Computed values

Nb$_5$Ir$_4$Au (P4/mmm)
functional: r2SCAN meta-GGA
reflectance (λ = 450 nm): 57 %
reflectance (λ = 550 nm): 57 %
reflectance (λ = 633 nm): 52 %
reflectance (λ = 650 nm): 51 %

Sr$_3$Al$_2$ZrO$_8$ (P-3m1)
functional: r2SCAN meta-GGA
C$_{11}$: 197 GPa
C$_{12}$: 78.0 GPa
C$_{13}$: 53.1 GPa
C$_{33}$: 257 GPa
C$_{44}$: 45.4 GPa
C$_{14}$: 1.1 GPa

Ba$_3$Pt$_2$Zn$_4$ (C2/m)
functional: r2SCAN meta-GGA
bandwidth of hyperbolic dispersion: 0.00 eV
interband ε$_2$ averaged over 800–2500 nm: 32

ZrVMn (Imma)
functional: r2SCAN meta-GGA
C$_{11}$: 224 GPa
C$_{12}$: 46.5 GPa
C$_{13}$: 45.2 GPa
C$_{22}$: 207 GPa
C$_{23}$: 79.0 GPa
C$_{33}$: 169 GPa

Cu2PSe4 (I-42m)
functional: r2SCAN meta-GGA
electronic DOS at the Fermi energy: 0.97 per eV per atom

Mg(VO)$_2$(PO$_4$)$_2$ (C2/m)
functional: r²SCAN+U shifted to the HSE06 gap
absorption threshold for vertical transitions at α = 1 μm⁻¹: 3.91 eV
calculated offset of the absorption onset above the band gap: 0.08 eV
absorption threshold for vertical transitions at α = 10 μm⁻¹: 5.65 eV
α$_{dir}$(589 nm): 0.00 per μm
maximum theoretical PV efficiency for a 0.5-micrometer-thick absorber (direct absorption only): 0.1 %

CoFeCl$_4$ (P-42c)
functional: r²SCAN+U+rVV10
Co local moment: -2.58 μB
Fe local moment: 3.49 μB

Zr$_2$TiIr$_2$ (Immm)
functional: r2SCAN meta-GGA
ε″ (interband, 0.5 eV): 80
ε″ (interband, 0.75 eV): 52
ε″ (interband, 1 eV): 34
ε″ (interband, 1.25 eV): 30
ε″ (interband, 1.5 eV): 22
ε″ (interband, 2 eV): 22

Na2Au2SeS (Amm2)
functional: r2SCAN meta-GGA
E$_f$: -0.74 eV per atom

Ba$_2$Ca$_2$SbAsO (I4mm), 121Sb Mössbauer spectrum
functional: r²SCAN+rVV10
Sb isomer shift relative to InSb: 1.58 mm/s
Mössbauer quadrupole coupling of antimony: -1.12 mm/s
EFG tensor eigenvalue V$_{zz}$ for Sb: 2.56 ×10²¹ V/m²
asymmetry parameter η of the Sb EFG tensor: 0.00

C$_{11}$H$_{15}$N$_5$S (P-1)
functional: r²SCAN+rVV10 shifted to the HSE06 gap
absorption threshold for vertical transitions at α = 1 μm⁻¹: 4.21 eV
calculated offset of the absorption onset above the band gap: 0.14 eV
absorption threshold for vertical transitions at α = 10 μm⁻¹: 5.23 eV
α$_{dir}$(589 nm): 0.00 per μm
maximum theoretical PV efficiency for a 0.5-micrometer-thick absorber (direct absorption only): 0.0 %

Fe$_3$Rh$_4$In (P4/mmm)
functional: r2SCAN meta-GGA
average volume of iron atoms by Bader partitioning: 10.6 Å^3
average volume of rhodium atoms by Bader partitioning: 16.9 Å^3
average volume of indium atoms by Bader partitioning: 14.1 Å^3